Within r2SCAN+rVV10, the band of the bend of OH bonded to two Hf (mixed with the antisymmetric Hf-O stretch of OH bonded to two Hf; the 5th highest in wavenumber of 5 such; one mode per cell) at the reacting site before the step O-H* + HfCl4 → O-HfCl3* + HCl on hydroxylated (001) face of monoclinic-phase HfO₂ with bridge-bonded OH at an areal density of 7.6 nm⁻² (supercell cross-section 1.1 nm²) (remark: not checked against measurements; less sure, as it couples to atoms that were held) is found to have a per-cell infrared absorption intensity for light polarized normal to the surface of 0.2 km/mol.